AgMg<sub>3</sub>Pd(PO<sub>4</sub>)<sub>3</sub> in C2/c, (010) surface
functional: the study of adsorption in HSE06 (starting from r2SCAN+rVV10's structures)
CO adsorption energy (HSE06): -0.26 eV

Ba<sub>2</sub>MnO<sub>3</sub> in C2/c, (010) surface
functional: PET-MAD
non-dissociative H<sub>2</sub>O adsorption energy for structures optimised and evaluated with a machine-learning interatomic potential: -0.86 eV

Na<sub>3</sub>ScCl<sub>6</sub> in R-3
functional: derived from HSE06, and from the study of self-trapping (r2SCAN+rVV10, with the carrier's self-interaction removed), with any spin-orbit correction
calculated energy gap, corrected for any spin-orbit coupling, minus the depth of the self-trapped hole (STH) state measured from the VBM: 2.61 eV

SrNi7Al8 in R3m, compare: mixture
functional: RPBE against the same mixture relaxed again
ΔE<sub>RPBE</sub> vs. competing-phase mixture: 41 meV per atom

NaCo2S2 in Pnma
functional: r²SCAN
ΔH<sub>f</sub>: -0.61 eV atom⁻¹

TiIr in P4/mmm
functional: r²SCAN
ΔH<sub>f</sub>: -0.94 eV atom⁻¹

stannite Cu<sub>2</sub>CdSiTe<sub>4</sub>
functional: r²SCAN
net magnetic moment μ: 0.00 Bohr magnetons per atom

CdSiTe<sub>3</sub> in P4<sub>2</sub>/mnm
functional: r2SCAN+rVV10
calculated direct band gap: 1.38 eV

Ag<sub>8</sub>CuMg<sub>15</sub>Ga<sub>7</sub>SnS<sub>32</sub> in P1, (011) surface
functional: r²SCAN
surface energy: 0.58 J/m²

Gd<sub>2</sub>Pt in Pnma
functional: r²SCAN
remark: the magnetic order is undecided
largest local moment: 7.18 μ_B
μ_0M_s: 2.30 T
magnitude of the spin polarization at the Fermi level: 15 %
min(E<sub>non</sub>-FM) − E<sub>FM</sub>: 3 meV per magnetic atom

Ti<sub>3</sub>WO<sub>9</sub> in C2
functional: r2SCAN+U
volume: 10.8 Å³/atom

GaTaTe in P4/nmm
functional: r²SCAN
crystal density: 9.60 g/cc
decomposition energy (negative if stable): 169 meV per atom
cohesive energy: 4.60 eV atom⁻¹
Fermi-level density of states: 0.36 per eV per atom

CaMoB<sub>4</sub> in Pbam
functional: r²SCAN
ΔH<sub>f</sub>: -0.40 eV atom⁻¹

In<sub>4</sub>TiSe<sub>2</sub>S<sub>6</sub> in R3m, interstitial silver atom (Ag<sub>i</sub>)
functional: r2SCAN+rVV10
remark: may include the filling of a band
E<sub>b</sub> of one added Ag atom: -0.07 eV

Ti<sub>2</sub>TcO<sub>6</sub> in P4<sub>2</sub>/mnm, (110) surface, on: cation
functional: r2SCAN+U
remark: with the H2O split
energy change upon H<sub>2</sub>O adsorption on a metal or metalloid ion: -1.84 eV
cation-site adsorption energy of CO relative to that of H<sub>2</sub>O: 0.49 eV

SrBe<sub>4</sub>O<sub>5</sub> in P321
functional: r²SCAN
net magnetic moment μ: 0.00 Bohr magnetons per atom

WGa<sub>2</sub> in Cmcm
functional: r²SCAN
net magnetic moment μ: 0.00 Bohr magnetons per atom

Cd<sub>2</sub>Si<sub>2</sub>As<sub>3</sub>P in C2
functional: B3LYP
calculated direct band gap: 1.62 eV
crystal density: 4.59 g/cc
decomposition energy (negative if stable): 4 meV per atom

LiPtTe in P-3m1
functional: r2SCAN+D4
crystal density: 8.85 g/cc
Fermi-level density of states: 0.546 per eV per atom

Ti<sub>3</sub>Al<sub>2</sub>Bi in P4/nmm
functional: r²SCAN
remark: the magnetic order is undecided
largest local moment: 1.01 μ_B
μ_0M_s: 0.00 T
magnitude of the spin polarization at the Fermi level: 0.00 %
min(E<sub>non</sub>-FM) − E<sub>FM</sub>: -2 meV per magnetic atom

KTi6N8 in P21/m
functional: GGA-PBEsol
volume: 11.8 Å³/atom

Hf<sub>5</sub>Ru<sub>8</sub>In<sub>5</sub> in C2/m, (001) surface
functional: r²SCAN
surface energy: 0.50 J/m²

Gd<sub>16</sub>Si<sub>8</sub>O<sub>37</sub> in P1
functional: r²SCAN
crystal density: 6.71 g/cc
decomposition energy (negative if stable): 34 meV per atom
cohesive energy: 6.86 eV atom⁻¹

Li<sub>2</sub>GdSiN<sub>3</sub> in C2/m
functional: r2SCAN+rVV10
calculated band-gap energy: 2.54 eV

Y<sub>10</sub>Hf<sub>13</sub>N<sub>24</sub> in P-3m1
functional: r²SCAN
ΔH<sub>f</sub>: -1.95 eV atom⁻¹

CsLiLa<sub>2</sub>Th<sub>5</sub>Sb<sub>8</sub> in P3m1
functional: HSE06
calculated band-gap energy: 0.00 eV

CaSnI<sub>4</sub> in P2/m
functional: r²SCAN
net magnetic moment μ: 0.00 Bohr magnetons per atom

MgS in P63/mmc
functional: HSE06
calculated direct band gap: 3.72 eV

RhIr2S4 in C2/m, (100) surface, slab: large
functional: the study of adsorption in BEEF-vdW (on RPBE's structures)
BEEF-vdW uncertainty in the adsorption energy of OH: 0.11 eV
BEEF-vdW uncertainty in the adsorption energy of OOH: 0.37 eV
BEEF-vdW ensemble uncertainty in the adsorption energy difference between OH and OOH: 0.33 eV

RuW<sub>18</sub>S<sub>35</sub> in P3m1
functional: vdW-DF3-opt2
remark: the magnetic order is undecided
largest local moment: 1.51 μ_B
μ_0M_s: 0.02 T

Zr<sub>3</sub>TaC<sub>4</sub> in Pm-3m, (100) surface
functional: r²SCAN
r2SCAN-calculated energy of nondissociative adsorption of NH<sub>3</sub>: -0.85 eV

In30 Mg1 S8 Se40 Tc1 in #1
functional: r2SCAN+rVV10
crystal density: 5.81 g/cc
decomposition energy (negative if stable): 86 meV per atom
cohesive energy: 3.38 eV atom⁻¹